Calculated properties

Within DFT-LDA, Pt₂Co₃Rh (Pmm2, No. 25) is found to have a magnetization M of 1.10 μB per atom. AuPd₄Sb (R3̄m, No. 166) was studied in HLE17, where its near-Fermi-level density of states (DOS, window half-width ≈ 0.2 eV) equals 0.365 states/eV per atom. Within DFT (PBEsol), CuInSn₆ (R3̄, No. 148) is found to have a lowest zone-center optical phonon frequency (negative if imaginary) of 24.42 cm-1. CoCuAl₄ (C2/m, No. 12) was studied in DFT-LDA, where its volume equals 13.0 A^3/atom.